crystal, space group, system, functional, remark, result
Al5NiPtBa, Imm2, -, mBEEF, doubtful: it includes the strain energy of another functional's geometry, formation energy -0.7 eV/atom
ordered CdSe0.75Te0.25, Amm2, "S(Te) defect, 1 in every 4 substituted", HSE06 hybrid DFT, -, ΔE_sub -0.5 eV
NbHg2F6, P-31m, "neutral Va(Hg) defect, relative to the pure elements, supercell of 27 atoms", DFT (PBEsol), doubtful, formation energy E_f 0.2 eV
ordered In0.5Ga0.5Se, P3m1, "two-dimensional crystal, 1-layer", vdW-DF-cx, doubtful, valence band maximum below the vacuum level 5.9 eV
In5Ir(100) surface, I4/mcm, 10.6 Å thin film, r2SCAN meta-GGA, -, average nearest-neighbour interatomic distance 2.777 angstrom; separation of the film's two opposite outermost atomic planes 9.639 angstrom; minimum distance between any two atoms 2.655 angstrom
NiMoSrP2(100) surface, I-4m2, 7.8 Å thin film, DFT (PBEsol), -, surface formation energy 1.5 J m⁻²
Ir3Y2LaMg3, Amm2, -, DFT (PBEsol), -, electronic density of states near the Fermi level (within about 0.2 eV) 0.509 states/eV per atom; Hill-averaged shear modulus GH 38.12 GPa; Hill-averaged Young's modulus 100.9 GPa; Hill-averaged Poisson ratio 0.324; aggregate compressional wave velocity VP 4.110 km s⁻¹; isotropic aggregate VS 2.098 km s⁻¹
Ti2Nb3TaC6(100) surface, C2/m, 9.3 Å thin film, DFT (PBEsol), -, electron work function 3.9 eV
CrRh3, Pm-3m, -, DFT (PBEsol), -, net magnetization 0.3 μB/atom
PdRh, -, "thin (0001)-oriented layer, ~9 Å slab cut parallel to the {0001} planes of the hexagonal parent structure", DFT (PBEsol), -, a-axis lattice constant 2.702 angstrom; average nearest-neighbour interatomic distance 2.664 angstrom; vertical height h between the lowest and highest atoms 6.618 angstrom
ZrCaGeO5, P-1, "Ta(Zr) defect (site 2 of 2), 1 in every 4 substituted", r2SCAN meta-GGA, -, a-axis lattice constant 5.551 angstrom; b-axis length 5.838 angstrom; unit-cell parameter c 7.441 angstrom; mean dopant–neighbour distance over the 6 closest atoms 2.015 angstrom; lattice volume change on a per-atom basis -0.632 %
Ag3CuCs4O4, Fmm2, -, r²SCAN+D3(BJ), doubtful, directionally averaged hole effective mass (harmonic mean) 3.385 m₀
Cu3Rh3S8, R-3m, "P(S) defect (next to 1 Cu and 3 Rh), doped with 12.5% phosphorus", PBEsol+SOC, -, electronic density of states near the Fermi level (within about 0.4 eV) 0.676 states/eV per atom
Ca3Mg4Sc, P4/mmm, "(110) surface, 13.4 Å film", HSE06 hybrid DFT, -, calculated bandgap 0.0 eV
MoZr2Si2, P4/mbm, "neutral Va(Zr) defect, relative to the pure elements, supercell of 30 atoms", MS-PBEl, doubtful: it includes the strain energy of another functional's geometry, formation energy E_f 4.7 eV
TaCs2BrI5, I4mm, "S(Br) defect, 1 in every 4 substituted", r2SCAN meta-GGA, -, ΔE_sub -0.1 eV